| Compound | Case | Theory | Remark | Result |
|---|---|---|---|---|
| c-boron nitride | Fe_B, charge -1, spin 2, about D2d symmetry, nucleus: B with 4 N at 1.56 to 1.57 Å, 3.61 Å from the atom with the most spin, mean of 6 alike | hybrid DFT (HSE06) | in a test radical the isotropic part was over 25% off the all-electron value | isotropic component of the boron-11 hyperfine interaction -0.06 MHz; b(¹¹B) (A∥ = a + 2b) 0.54 MHz |
| shorted Ga0.67Sc0.33N thin-film capacitor (wurtzite structure, (0001) orientation) with ZrB2(0001) electrodes terminated by zirconium | 8 cation planes thick, ordered alloy with zigzag chains of the rarer cation, AlB2-type ZrB2 strained to fit the film, single domain, planes counted from the interface that the polarization points away from | r²SCAN+rVV10 | not checked against measurements; an interface reacted | LDOS at E_F (cation plane 1) 0.089 per eV per cation; LDOS at E_F (cation plane 2) 0.0078 per eV per cation; LDOS at E_F (cation plane 3) 0.0020 per eV per cation; LDOS at E_F (cation plane 4) 0.00053 per eV per cation; LDOS at E_F (cation plane 5) 0.0017 per eV per cation; LDOS at E_F (cation plane 6) 0.013 per eV per cation |
| excess nitrogen atom in a-Ta50N32O18 | mean across supercells, quantum tunneling not included | RPBE + harmonic transition-state theory on rescaled r²SCAN geometries and vibrations | not checked against measurements; a site's energy may be too low, if the glass itself settled; a most stable site has a host atom moved to another place, and a lower one may have been missed; a cell of the glass isn't fully settled; the settled glass's own saddles weren't calculated, which makes the barrier unsure; an unconverged hop may be higher; exchange with the host's own atoms wasn't searched, and may be easier; for H in metallic glasses such barriers are mostly above the measured ones; a learned potential made the glass; may be off by several orders of magnitude | decadic logarithm of the 25 °C diffusion constant in m²/s -48.3; decadic logarithm of the 100 °C diffusion constant in m²/s -39.9; decadic logarithm of the 400 °C diffusion constant in m²/s -25.1 |
| cubic diamond (carbon) | Ag_C, charge -2, spin 1/2, about Cs symmetry, nucleus: Ag with 12 C at 1.90 to 2.59 Å, part of the defect, 1.91 Å from the atom with the most spin | DD-PBE0 on HSE06 geometries | transition-metal guests' couplings missed their lab check; the orbital term is left out, and may be large | (A_∥ − A_iso)/2 for ¹⁰⁷Ag -37.8 MHz |
| OH-functionalized amorphous Ta2O5 at 4.7 OH/nm² | etch step HBr(g) → Br (held as an anion, near the surface but with no covalent bond to it) + H (on 1 O) (HBr splitting its H-Br bond, starting over Ta and O), 1.27 nm² supercell | r²SCAN+rVV10 | not checked against measurements; no saddle was found; one patch of a glass that a learned potential made; the barrier from the intact adsorbed state is unknown; the surface is metastable, as it has a lower form | reaction barrier relative to the initial structure of the pathway 0.00 eV |
| wurtzite gallium(III) nitride | N_i-B_Ga associate, charge +1, Cs symmetry, local vibrational mode: the 8th highest of 8, in a phonon gap | DFT (r2SCAN) | - | modal KE fraction (N neighbour, 1.61 Å from defect B) 0.04; modal KE fraction (N neighbour, 1.65 Å from defect B) 0.02; angle between the c axis and the displacement of the defect N atom 87 deg |
| α-AlF3(01-12) at its sixfold site | ligand transfer F* + Zn(CH3)2 → CH3* + ZnF(CH3), which hands CH3 to a top Al atom (originally bonded to 6 F), 1.92 nm² cell | rev-vdW-DF2//r²SCAN+rVV10 | r2SCAN+rVV10 missed its lab check on barriers; a higher saddle may lie on the way; a lower path may exist; a more strongly bound state lies off this path; the barrier may be largely the molecule's release from another site; the saddle may be that of another motion | maximum energy climb along the path through desorption, from any state to a later one 1.91 eV |
| otherwise H-saturated Si(111) surface | band of the wag of SiH2 bonded to Cl and Si (one mode per cell) at the reacting site after the step SiH2Cl2(g) → SiH2Cl* + Cl* (at two neighbouring top atoms (bare Si and bare Si)), 1.2 nm² supercell | rev-vdW-DF2 | the product may have lower forms | harmonic vibrational frequency 776 cm-1 |
| gaseous Co(EtCp)F⁺ | triplet, cation of: (ethylcyclopentadienyl)fluorocobalt | ωB97M-V//ωB97X-D3(BJ) | a ground state's spin is unsure; spin-contaminated | electronic energy difference (singlet minus triplet) 0.17 eV; relative electronic energy of the quintet state (triplet = 0) 0.34 eV |
| a-InZnO (In:Zn = 2:1) | O atom (bonded to 3 In and 1 Zn; 2.79 Å from the defect) at two interstitial H from a split H2 (charge 0; as one H on metal and a hydroxyl; the metals nearest to either H are Zn at 1.6 Å, Zn at 2.4 Å, In at 2.5 Å, Zn at 2.6 Å and In at 2.7 Å) | DFT (r2SCAN) | such values missed their lab check; a learned potential made the glass | ¹⁷O quadrupolar coupling constant C_Q 3.79 MHz; quadrupole asymmetry parameter η 0.26 |
| Ta-O bond breaking by HF(aq) in Ta2O5 modeled as a TaO(OH)2-OTaO(OH)2 cluster | 1 extra explicit water, etchant concentration 1 mol dm⁻³, route on which the metal binds the new group first | PBE0-D3(BJ)/SMD//B3LYP-D4 | this method missed its lab check; the metal has fewer neighbors than in many solids, so may react far more easily than its film; the metal may hold too few waters; ωB97M-V's barriers on metals are below measured ones; forms with a further bridge, which can be much lower, were left out | overall free-energy barrier ΔG‡ (25 °C, largest climb from the reactants or any earlier minimum) 52.8 kJ/mol; log10 of the per-bond transition state theory rate in s⁻¹ at 25 °C in 1 M etchant 3.5 |
| first-order saddle point on the gas-phase protolysis pathway from Al(C2H5)3 + PH3 to Al(C2H5)2(PH2) + C2H6 | along the singlet reaction coordinate | ωB97X-D3(BJ) | - | incipient H–C bond distance 1.56 Å; BO_Mayer(H–C) of the forming bond 0.25 |